With r2SCAN, we obtain for SnBiSbO6 (P312, trigonal) a bulk modulus of 146 GPa.

With r2SCAN, we obtain for CoTiP (P21/m, monoclinic) a bulk modulus of 224 GPa.